DFT (r2SCAN) predicts that Na4Zr2Se3S3 (Cm) has a static permittivity of 19. DFT-PBEsol gives SiGeO4 (P1) (+1% biaxial strain parallel to (100)) a static permittivity of 5.